First-principles data

LAK on r2SCAN geometries predicts that an O atom (neighbours Ga at 1.78 Å (which has 4 O), Zn at 1.93 Å (4 O), In at 2.21 Å (5 O); 4.03 Å from the defect) at an O vacancy holding one H (charge 0; as H on metal; the missing O was bonded to 1 In, 1 Ga and 2 Zn; nearest metals Ga at 1.8 Å, Zn at 2.1 Å, In at 2.4 Å, Zn at 2.6 Å and Ga at 2.6 Å) in non-crystalline InGaZnO$_{4}$ formed by cooling at 270 kelvin per picosecond (remark: a learned potential made the glass; this form is never the stable one in HSE06) has an atomic s spin population ρ$_{s}$ in the PAW sphere of 0.003 electrons and a p contribution to the atom's net spin in its projector augmented-wave (PAW) sphere of 0.054 electrons.